Computed values

| Formula | Symmetry | Method | ε1 at 633 nm | ε″(633 nm) |
|---|---|---|---|---|
| Sc2IrPd3Sn4 | #115 | r²SCAN | -4.3 | 20 |
| Y4CO3 | #13 | r²SCAN | -3.6 | 1.1 |
| ScFe4Zn | #216 | r²SCAN | -3.9 | 17 |
| SrPd2Al | R-3m | r²SCAN | -5.1 | 4.8 |
| CaSc4Sb5 | #71 | r²SCAN+rVV10 | 7.1 | 12 |
| Ba3Pt4Ga2 | #12 | r²SCAN | 2.7 | 14 |
| CeMgNi4 | F-43m | r²SCAN | -4.1 | 27 |
| BaAg2AuIn | #44 | r²SCAN | -12 | 10 |
| Sc2CuAl | #38 | r²SCAN | -5.6 | 13 |
| Sc5ZrPt4 | P4/mmm | r²SCAN | -9.1 | 11 |
| TiMo8 | I4/mmm | r²SCAN | -0.13 | 28 |
| CaLaAg2 | #123 | r²SCAN | -2.8 | 9.7 |
| Sc4Pd5Au | #12 | r²SCAN | -1.3 | 11 |
| NiSc6S4 | #63 | r²SCAN | -3.4 | 9.3 |
| RhIr2Pt | #25 | r²SCAN | -31 | 32 |
| Pd4AuSn | C2/m | r²SCAN | -7.8 | 16 |
| BaMg9Ag3 | #12 | r²SCAN | -17 | 15 |
| ErCd3 | #63 | r²SCAN | -8.1 | 16 |
| Er3Ag3Ga8 | #71 | r²SCAN | 2.4 | 34 |
| ZrPd2P2 | #164 | r²SCAN | 0.26 | 15 |
| Au7Sn3 | C2/m | r²SCAN | -20 | 22 |
| antifluorite Ir2P | - | r²SCAN | 0.10 | 5.4 |
| CaLa2SnO | #123 | r²SCAN+rVV10 | 4.1 | 10 |
| BaCaMg2Ga2 | #164 | r²SCAN | 0.59 | 16 |
| Ni2TiGa | P63/mmc | r²SCAN | 13 | 29 |
| SrZn2Ga | #38 | r²SCAN | -0.99 | 20 |
| Sc5RhPd2 | Pbam | r²SCAN | -3.4 | 16 |
| Sc5As4S | #87 | r²SCAN | 9.7 | 10 |
| TaHS | #164 | r²SCAN+rVV10 | 13 | 8.1 |
| ordered YTe0.25S0.75 | #194 | r²SCAN | -10 | 6.4 |
| BaPtIn2Sn | #107 | r²SCAN | -3.5 | 20 |
| Ag5F | #65 | r²SCAN | -6.8 | 4.4 |